{"formula": "clean Cu(111) single-crystal surface", "case": "ordered monolayer of the amine C4H11N (R-NH2 → RNH2*, R = butyl), grafting density 4.55 molecules/nm², 1 per simulation cell", "xc": "rev-vdW-DF2", "remark": "not checked against measurements", "reaction energy per molecule relative to the uncoated surface and gas-phase molecules (negative = favorable) [eV]": -0.84, "reaction energy per unit area relative to the uncoated surface and gas-phase molecules (negative = favorable) [eV/nm²]": -3.8, "φ (uncoated substrate) [eV]": 5.07}